DFT results

substitutional Ni on the Al site of the Σ9(221)[11̄0] symmetric tilt grain boundary in CsCl-type NiAl, 1.35 solute atoms/nm²; LAK + Landauer transport (remark: the same calculation in r2SCAN missed its lab check on pure metals' clean boundaries; a lower structure may exist; may not be converged); segregation-induced change in GB specific resistance 0.070 fΩ m²; RA 1.25 fΩ m²; mean electron reflection probability 56.9 %; areal Landauer conductance 0.4563 ×10¹⁵ S/m²
C solute at the (112̄4)[11̄00] STGB in hcp Ru, interstitial impurity, 1.55 impurity atoms per nm²; PBEsol + Landauer transport (remark: the same calculation in r2SCAN missed its lab check on pure metals' clean boundaries; may not be converged); segregation-induced change in GB specific resistance -0.092 fΩ m²; RA 0.649 fΩ m²; mean electron reflection probability 53.2 %; areal Landauer conductance 0.8198 ×10¹⁵ S/m²
sulfur at the symmetric [1̄11] tilt boundary Σ7 (321) of fcc rhodium, substitutional at Rh site, 1.23 solute atoms/nm²; LAK + Landauer transport (remark: the same calculation in r2SCAN missed its lab check on pure metals' clean boundaries; may not be converged); segregation-induced change in GB specific resistance 0.008 fΩ m²; RA 0.503 fΩ m²; mean electron reflection probability 53.9 %; areal Landauer conductance 1.072 ×10¹⁵ S/m²
S at the 52.2° Σ75 (3 4̄ 0)/(2 1̄1 10) asymmetric GB in bcc W, lowest-energy configuration found, 2.66 solute atoms/nm²; LAK + Landauer transport (remark: the same calculation in r2SCAN missed its lab check on pure metals' clean boundaries); segregation-induced change in GB specific resistance 0.1 fΩ m²; RA 2.11 fΩ m²; mean electron reflection probability for incidence from the (3 4̄ 0) grain 60.0 %; mean electron reflection probability for incidence from the (2 1̄1 10) grain 59.8 %; areal Landauer conductance 0.2841 ×10¹⁵ S/m²
(111) twin boundary in MnP-type NiSi with interstitial oxygen, 2.63 solute atoms/nm²; LAK + Landauer transport (remark: the same calculation in r2SCAN missed its lab check on pure metals' clean boundaries; may not be converged); segregation-induced change in GB specific resistance 0.36 fΩ m²; RA 1.99 fΩ m²; mean electron reflection probability 54.7 %; areal Landauer conductance 0.2750 ×10¹⁵ S/m²
Si segregated to the Σ3 (111)[11̄0] symmetric tilt GB in body-centred cubic Mo, substitutional at Mo site, 1.45 solute atoms/nm²; LAK + Landauer transport (remark: the same calculation in r2SCAN missed its lab check on pure metals' clean boundaries); segregation-induced change in GB specific resistance 0.139 fΩ m²; RA 0.943 fΩ m²; mean electron reflection probability 52.3 %; areal Landauer conductance 0.5543 ×10¹⁵ S/m²
Cl at the Σ11 (113)[1-10] symmetric tilt grain boundary in fcc Cu, substituting for Cu, 4.72 solute atoms per nm²; r2SCAN + Landauer transport (remark: this method missed its lab check on pure metals' clean boundaries; may not be converged); segregation-induced change in GB specific resistance 0.81 fΩ m²; RA 0.875 fΩ m²; mean electron reflection probability 49.8 %; areal Landauer conductance 0.5694 ×10¹⁵ S/m²
Sn on the Ru site at the Σ3 (112)[11̄0] symmetric tilt grain boundary of CsCl-type RuAl, 2.29 solute atoms/nm²; PBEsol + Landauer transport (remark: the same calculation in r2SCAN missed its lab check on pure metals' clean boundaries; may not be converged); segregation-induced change in GB specific resistance 0.59 fΩ m²; RA 1.21 fΩ m²; mean electron reflection probability 62.4 %; areal Landauer conductance 0.5145 ×10¹⁵ S/m²
S substituting for Co at the Σ9 (221)[1-10] symmetric tilt grain boundary in fluorite CoSi2, 2.36 solute atoms/nm²; PBEsol + Landauer transport (remark: the same calculation in r2SCAN missed its lab check on pure metals' clean boundaries; the solute hardly binds there; the solute's site lies off the boundary plane; the solute changed the boundary's structure; may not be converged); segregation-induced change in GB specific resistance 0.85 fΩ m²; RA 2.75 fΩ m²; mean electron reflection probability 69.2 %; areal Landauer conductance 0.2521 ×10¹⁵ S/m²
Mg substitutionals on Si sites at the (011) TB in C54 TiSi₂, 0.88 nm⁻² solute, setting a < b < c; LAK + Landauer transport (remark: the same calculation in r2SCAN missed its lab check on pure metals' clean boundaries; the solute hardly binds there; the solute's site lies off the boundary plane; may not be converged); segregation-induced change in GB specific resistance 0.142 fΩ m²; RA 0.957 fΩ m²; mean electron reflection probability 37.0 %; areal Landauer conductance 0.3873 ×10¹⁵ S/m²
cobalt substituted on the Cu sublattice at the symmetric (101)[010] tilt grain boundary in θ-CuAl₂, 1.08 solute atoms/nm²; r2SCAN + Landauer transport (remark: this method missed its lab check on pure metals' clean boundaries; a lower structure of the clean boundary exists; may not be converged); segregation-induced change in GB specific resistance 0.055 fΩ m²; RA 0.724 fΩ m²; mean electron reflection probability 41.4 %; areal Landauer conductance 0.5720 ×10¹⁵ S/m²
P at the Σ5 (001) twist grain boundary in fcc Ir, substituting for Ir, 2.71 solute atoms per nm²; PBEsol + Landauer transport (remark: the same calculation in r2SCAN missed its lab check on pure metals' clean boundaries; the solute changed the boundary's structure; may not be converged); segregation-induced change in GB specific resistance 0.186 fΩ m²; RA 0.787 fΩ m²; mean electron reflection probability 61.6 %; areal Landauer conductance 0.7828 ×10¹⁵ S/m²
L12 Al₃Sc Σ5 (310)[001] STGB containing Ru substituted for Sc, 0.95 solute atoms/nm²; PBEsol + Landauer transport (remark: the same calculation in r2SCAN missed its lab check on pure metals' clean boundaries; may not be converged); segregation-induced change in GB specific resistance 0.29 fΩ m²; RA 2.05 fΩ m²; mean electron reflection probability 54.4 %; areal Landauer conductance 0.2652 ×10¹⁵ S/m²
Zn substituting for Mo at the (112)[1-10] symmetric tilt grain boundary in C11b MoSi2, 2.44 solute atoms per nm²; LAK + Landauer transport (remark: the same calculation in r2SCAN missed its lab check on pure metals' clean boundaries; may not be converged; sensitive to the cell, as the crystal has few channels); segregation-induced change in GB specific resistance -9.4 fΩ m²; RA 6.98 fΩ m²; mean electron reflection probability 44.8 %; areal Landauer conductance 0.06420 ×10¹⁵ S/m²